Formula & Space group & System & Theory & Result \\
\hline
AgPb3 & Pm-3m & - & PBEsol & density ρ 11.41 g/cc; average nearest-neighbour interatomic distance 3.348 Å; lattice parameter along the a axis 4.735 Å; avg. distance from Pb to its 12 NNs 3.348 Å; avg. distance from Ag to its 12 NNs 3.348 Å \\
SnGeSSe & R3m, rhombohedral & under biaxial strain of +3% in the (0001) plane, other dimensions fixed & PET-OMat-S (machine-learned potential) & strain energy per atom 12.85 meV per atom; mean in-plane normal stress in the tension-positive convention 2.607 GPa \\